Compound	Space group	Functional	Result
FeCo₂Rh₃	No. 65	r2SCAN	incompressibility 214 GPa
LuScCr₄Si₄	No. 123	r2SCAN	slope of wavenumber versus pressure for the highest mode at the Brillouin zone centre 6.25 cm⁻¹ per GPa; −∂ln ω/∂ln V of the highest-frequency phonon at Γ 1.30; Raman pressure coefficient ∂ω/∂p (highest-frequency Raman line) 6.25 cm⁻¹ per GPa; min. mode Gruneisen parameter at Γ (wavenumbers over 50 cm⁻¹) 1.19; bulk modulus from hydrostatic compression 103 GPa; highest zone-centre vibrational wavenumber excluding the longitudinal-optical (LO) shift 494 cm-1